DFT results

formula & system & method & remark & result \\
\hline
α-cristobalite SiO2(101) with 4.9 single silanols per nm² & etch step (*O)3SiF + HF(g) + H2O(g) → (*O)2SiF2 + *OH + H2O(g) (HF breaking the Si-O back bond, with H2O as the proton's relay; biaxially strained by -4%), 1.50 nm² cell & HSE06-D3(BJ)//r2SCAN+rVV10 with a ωB97M-V cluster correction & r2SCAN+rVV10 missed its lab check on barriers; a better way to the gas may need less & overall barrier (largest rise from any state to a later one, desorption included) 1.47 eV \\
Cl-covered Ge(001)-2×1 & reaction P(SiH3)3(g) + Cl* → P(SiH3)2* + SiH3Cl(g) (exchange with a surface group; the two bonds swap partners) at a surface Ge atom, 2.56 nm² cell & ωB97M-V//r2SCAN+rVV10 & not checked against measurements; includes a rearrangement after desorption & overall barrier (largest rise from any state to a later one, desorption included) 0.57 eV \\
outward diffusion of N at the ferromagnetic Co(0001) surface & adsorbed nitrogen at 10.5 atoms per nm² (5 per cell), only the most loosely bound atom below the surface, moving from its most favorable site between 2.15 and 4.3 Å deep to the most favorable one at most 2.15 Å deep & BEEF-vdW on rescaled rev-vdW-DF2 geometries & not checked against measurements & overall barrier (without zero-point energy) 1.21 eV \\
hydroxylated m-HfO₂(001) (7.6 bridging OH nm⁻²) & reaction O-H* + O-SiH(NMe2)2* → (O)2SiH(NMe2)* + HNMe2 (later ligand exchange; following O-H* + SiH(NMe2)3 → O-SiH(NMe2)2* + HNMe2; the grafted Si is bonded to one O of the surface), 1.06 nm² supercell & RPBE//r2SCAN+rVV10 & r2SCAN+rVV10 missed its lab check on barriers; a higher saddle may lie on the way; a lower path may exist; the path ends above the lowest product, and the step's own rise may be far lower & overall barrier (largest rise from any state to a later one, desorption included) 0.70 eV \\
fluorinated wurtzite ZnO(101̄0) with 11.9 F/nm² & ligand transfer F* + B(NMe2)3 → NMe2* + BF(NMe2)2, which hands NMe2 to a top Zn atom (originally bonded to 4 F and 1 O), 1.34 nm² surface cell & r2SCAN+rVV10 & this method missed its lab check on barriers; other bonds change too; the path was followed in a higher electronic state; the product has a lower form; the surface is metastable, as it has a lower form & overall barrier (largest rise from any state to a later one, desorption included) 1.21 eV \\
Ru(101̄0) bearing 1.1 terrace Br per nm² & etch step *Ru + *Br → RuBr(g) (the Ru is an adatom, and takes Br from the terrace), 0.92 nm² surface cell & r2SCAN+rVV10 & not checked against measurements; another form of the site takes a further ligand with no barrier; its electronic state is in doubt; r2SCAN+rVV10's magnetism here may be an artefact; the open-shell product is less sure & overall barrier (largest rise from any state to a later one, desorption included) 6.44 eV \\